Calculated properties

tetragonal Sc2NiIn in P4/mmm, #123 by DFT-r2SCAN => formation energy -0.53 eV/atom
Ca2BaTe3 in P-3m1 by DFT (LDA) => formation energy -1.72 eV/atom
orthorhombic NbNi5 in Cmmm, #65 by optB86b-vdW (remark: doubtful: it includes the strain energy of another functional's geometry) => formation energy -0.19 eV/atom
orthorhombic Zr2Nb2SnGe in Cmcm, #63 by PET-OMat-S (machine-learned potential) => formation energy -0.52 eV/atom
tetragonal ScPd4InGa2 in P4/mmm, #123 by DFT-r2SCAN => formation energy -0.71 eV/atom
orthorhombic CaPdZn in Imma, #74 by DFT-PBEsol => formation energy -0.58 eV/atom
cubic HfRhCo4 in F-43m, #216 by OFR2 (remark: doubtful: it includes the strain energy of another functional's geometry) => formation energy -0.28 eV/atom
monoclinic V4I3Br5 in Cm, #8 by r²SCAN+D3(BJ) (remark: not the ground state) => formation energy -1.29 eV/atom
cubic Ba3PtN in Pm-3m, #221 by DFT-HSE06 (remark: doubtful: it includes the strain energy of another functional's geometry) => formation energy -0.39 eV/atom
rhombohedral Mg5SSeTe3 in R3m, #160 by DFT (LDA) (remark: doubtful: it includes the strain energy of another functional's geometry) => formation energy -1.00 eV/atom
Ti2ZnN in P63/mmc by DFT-HSE06 (remark: doubtful: it includes the strain energy of another functional's geometry) => formation energy -1.11 eV/atom
monoclinic In4Al2NSb2As3 in Pm, #6 by PET-OMat-S (machine-learned potential) => formation energy -0.09 eV/atom
monoclinic YScLu4Ta2O14 in C2/m, #12 by GAM => formation energy -2.89 eV/atom
BaMgS2 in Cmcm by DFT-PBEsol => formation energy -1.78 eV/atom
tetragonal Ba2Sc2O5 in P4/mmm, #123 by MACE-MPA-0 (machine-learned potential) => formation energy -3.24 eV/atom
monoclinic W3MoS4O4 in Pm, #6 by HSE06+D3(BJ) => formation energy -1.37 eV/atom
trigonal Hf2SnPtS8 in P3m1, #156 by optB88-vdW (remark: doubtful: it includes the strain energy of another functional's geometry) => formation energy -1.15 eV/atom
hexagonal YSH in P63/mmc, #194 by DFT-r2SCAN => formation energy -1.79 eV/atom
orthorhombic Ag2CdSnS2Se2 in Fmm2, #42 by r²SCAN-L => formation energy -0.41 eV/atom
tetragonal V4NiZn in P4/mmm, #123 by PET-OMat-S (machine-learned potential) => formation energy -0.06 eV/atom
C3GeSi6 in R3m by DFT-HSE06 => formation energy 0.34 eV/atom
tetragonal Mg2Sc3Ag in P4/mmm, #123 by r²SCAN+D3(BJ)-ATM => formation energy -0.13 eV/atom
tetragonal Cs2CoClF5 in I4mm, #107 by WC (remark: doubtful: it includes the strain energy of another functional's geometry) => formation energy -2.23 eV/atom
tetragonal AgGaI4 in I-4, #82 by MACE-MPA-0 (machine-learned potential) => formation energy -0.62 eV/atom